Computed values

* otherwise H-terminated Si(001)-(2×1), reaction F* + H* → HF(g) (recombinative desorption) at facing atoms of two dimer rows (Si-F and Si-H), cell area 2.36 nm²: rev-vdW-DF2//r2SCAN+rVV10 (remark: not checked against measurements) energy of the separated products relative to the initial state 3.28 eV, energy of reaction to the adsorbed products, without desorption 2.97 eV, desorption energy E_des of the gaseous product 0.31 eV
* otherwise H-terminated Ge(001)-(2×1), reaction PH2* + H* → PH* + H2(g) (elimination from an adsorbed fragment; the group's H leaves with the other site's H) at the two atoms of one dimer (Ge-PH2 and Ge-H), 2.56 nm² supercell: rev-vdW-DF2//r2SCAN+rVV10 (remark: not checked against measurements) overall reaction energy to separated products, best site found 0.94 eV
* the reaction CH3C(CH)NC(CH2)NC(CH2)CH2* → CH3C(C)NC(CH2)NC(CH2)CH2* + H* on Al/Cu-terminated η2-CuAl(001) (axes b < c < a): optB88-vdW//rev-vdW-DF2 (remark: not checked against measurements) reaction energy at infinite separation of the adsorbed species 0.51 eV
* CH₃OH(a) → CH₃(a) + OH(a) on Mo(110) precovered with 2.9 × 10¹⁴ (CH₃)₃CN/cm², supercell area of 1.75 nm²: r2SCAN+rVV10//rev-vdW-DF2 (remark: not checked against measurements) reaction energy at infinite separation of the adsorbed species -2.32 eV
* reaction TiCpCl3* + H* → TiCpCl2* + HCl* on Si/Ti-terminated Ti5Si3(0001): RPBE//rev-vdW-DF2 (remark: this method puts whole depositions too far uphill; the program warned about an electronic state; an adsorbate's ring lies on the surface, and has nearly left its metal) reaction energy at infinite separation of the adsorbed species 1.54 eV
* the reaction CuCl* + Al* → AlCl* + Cu* on Al/Cu-terminated θ-CuAl2(101): optB88-vdW//rev-vdW-DF2 (remark: this method puts whole depositions too far uphill) reaction energy at infinite separation of the adsorbed species -0.18 eV
* reaction Hf(cyclo[CCHCHCHCH])(NH)Cl* → Hf(cyclo[CCHCHCHCH])Cl* + NH* on Hf/N-terminated HfN(100): optB88-vdW//rev-vdW-DF2 (remark: this method puts whole depositions too far uphill) reaction energy at infinite separation of the adsorbed species 1.61 eV
* Ta(110) with its terrace covered by 0.8 F per nm², etch step *TaO + *F → TaOF(g) (the Ta is an adatom, and takes F from the terrace), 1.23 nm² supercell: rev-vdW-DF2//r2SCAN+rVV10 (remark: not checked against measurements; its electronic state is in doubt) ΔE to the separated products 4.99 eV, energy change of the surface reaction up to the adsorbed products, without desorption -0.44 eV, E_rxn to the adsorbed product (lowest-energy configuration found) -0.60 eV
* elementary step H₂* → 2H* on Ir(111) with a N precoverage of 5.8 × 10¹⁴ atoms/cm², supercell area of 1.03 nm²: RPBE//rev-vdW-DF2 (remark: not checked against measurements; a stray imaginary mode, so a lower structure may lie near) reaction energy at infinite separation of the adsorbed species -0.63 eV
* reaction ZrCp2* → Zr(cyclo[CCHCHCHCH])(Cp)* + H* on Al-terminated D023-ZrAl3(110): RPBE//rev-vdW-DF2 (remark: this method puts whole depositions too far uphill; an adsorbate's ring lies on the surface, and has nearly left its metal) reaction energy at infinite separation of the adsorbed species -0.37 eV
* CH₃CCC* → CH₂CCC* + H* on Co/Si-terminated CoSi₂(110): rev-vdW-DF2 (remark: not checked against measurements) reaction energy at infinite separation of the adsorbed species 0.34 eV
* Ti(CH₃)Cl₃* + H* -> Ti(CH₃)Cl₂* + HCl* step on the Al-terminated Al₃Ti(110) slab: RPBE//rev-vdW-DF2 (remark: this method puts whole depositions too far uphill) reaction energy at infinite separation of the adsorbed species 1.31 eV
* SiBr₃CH₃* → SiBr₃* + CH₃* on the Si-terminated ZrSi₂(021) surface (c < a < b): optB88-vdW//rev-vdW-DF2 (remark: not checked against measurements) reaction energy at infinite separation of the adsorbed species -1.10 eV
* dissociation of adsorbed SiH₂I₂ into adsorbed SiHI₂ and H on the Cl-covered, Si-terminated Mo₃Si(110) surface (8.9 Cl nm⁻²), supercell area of 1.35 nm²: rev-vdW-DF2 (remark: not checked against measurements; it may split as it lands; the surface itself rearranges) reaction energy at infinite separation of the adsorbed species 0.81 eV
* HCHO* → CH₂* + O* on Ru(0001) already carrying 2.9 × 10¹⁴ CH₂CHCH₂/cm², supercell area of 1.02 nm²: optB88-vdW//rev-vdW-DF2 (remark: not checked against measurements) reaction energy at infinite separation of the adsorbed species -1.03 eV
* *AlH₂Br → *AlH₂ + *Br over W(110): optB88-vdW//rev-vdW-DF2 (remark: this method puts whole depositions too far uphill) reaction energy at infinite separation of the adsorbed species -0.15 eV
* SiH₄* dissociation into SiH₃* and H* on the Si-terminated (112) surface of tetragonal MoSi₂ with 6.5 preadsorbed I atoms per nm², supercell area of 1.24 nm²: optB88-vdW//rev-vdW-DF2 (remark: not checked against measurements; the surface itself rearranges; the layer rearranges into a lower form than its reference; the layer has a lower arrangement that the search missed) reaction energy at infinite separation of the adsorbed species 0.57 eV
* low-cristobalite SiO₂(101) carrying 4.9 single (Q³) SiOH groups per 100 Å², reaction O-SiH(NMe2)2* + OH → O-SiH(NMe2)(OH)* + NMe2 (ligand's substitution by a radical; following O-H* + SiH(NMe2)3 → O-SiH(NMe2)2* + HNMe2; the grafted Si is bonded to one O of the surface), cell area 1.63 nm²: rev-vdW-DF2//r2SCAN+rVV10 (remark: not checked against measurements) E(separated products) − E(separated reactants) -1.50 eV, ΔE_rxn (separated reactants → separated products, best site found) -1.58 eV, energy of the adsorbed products relative to the separated reactants, prior to desorption -2.22 eV, desorption energy E_des of the gaseous product 0.72 eV
* the reaction Si3H8* → SiH3SiH2SiH2* + H* on Co/Si-terminated CoSi(100) precovered with 3.4 CH2CHCH2 per nm², 1.17 nm² cell: rev-vdW-DF2 (remark: not checked against measurements; the layer rearranges into a higher form than its reference, and a lower one may exist; it may split as it lands) reaction energy at infinite separation of the adsorbed species 0.04 eV
* six-coordinate site of α-AlF₃(011̄2), ligand transfer F* + SiCl(CH3)3 → Cl* + SiF(CH3)3, which hands Cl to a top Al atom (originally bonded to 6 F), 1.92 nm² supercell: r2SCAN+rVV10 (remark: not checked against measurements; the product has a lower form) E_rxn, isolated reactants to isolated products 0.72 eV, desorption energy (E_des) of the gas-phase product 1.50 eV
* bare m-ZrO₂(1̄11) surface, ligand transfer O* + PCl3 → O-PCl2* + Cl*, which hands Cl to a top Zr atom (originally bonded to 6 O), 1.33 nm² supercell: rev-vdW-DF2//r2SCAN+rVV10 (remark: not checked against measurements; other bonds change too) energy change from the separated reactants to the product -2.43 eV
* *BH₃ → *BH₂ + *H over Pt(111): r2SCAN+rVV10//rev-vdW-DF2 (remark: not checked against measurements) reaction energy at infinite separation of the adsorbed species -0.21 eV
* Ni(CH₂CHCH₂)₂* dissociation to Ni(CH₂CHCH₂)(CH₂CHCH)* and H* on NiSi(010) with mixed Ni/Si termination (indexed with b < a < c): RPBE//rev-vdW-DF2 (remark: this method puts whole depositions too far uphill) reaction energy at infinite separation of the adsorbed species -0.04 eV
* amorphous HfSiO4, reaction Si-O + NH3 → Si-NH2 + H-O of one molecule with one Si-O bond, at one 1.6 Å bond picked for a low transition state, with the attacked Si bonded to 4 O, and the leaving O to 2 Si at an angle of 130° to the bond: PBE0-D3(BJ) on r2SCAN+rVV10 geometries (remark: the same calculation in r2SCAN+rVV10 missed its lab check on reaction energies; a learned potential made the glass; the search is unsure in glasses with a metal; the attacked bond doesn't fully break) reaction energy ΔE referenced to the isolated molecule and the bare glass, negative if favorable -0.50 eV